formula  case  theory  remark  ΔE of reaction with adsorbates at infinite separation [eV]
dissociation of adsorbed HCOOH to adsorbed HCOO and H on Rh(211) with 1.7 preadsorbed acetylacetonate ligands per nm²  1.78 nm² cell, acac: acetylacetonate  RPBE//rev-vdW-DF2  not checked against measurements  -0.87